DFT results

Task: estimate the LDA result for an uncharged 180° domain wall in an SnS-type monolayer of SiSe (started between two rows, two walls per 10 cells) (remark: not checked against measurements; the walls overlap; the wall may be at a saddle, and functionals differ widely).
Answer: peak polar displacement between the walls normalised to that of the uniformly polarised layer 0.88